Computed values

## C2H5 adsorbate on Rh(111) precovered with ethylcyclopentadienyl at an areal density of 1.9 nm⁻², cell cross-section 1.57 nm^2
optB88-vdW//rev-vdW-DF2 results
remark: the same calculation in rev-vdW-DF2 missed its lab check on clean surfaces; the clean surface's cell may differ in width
adsorption energy relative to that on the clean surface (positive = destabilized): 0.06 eV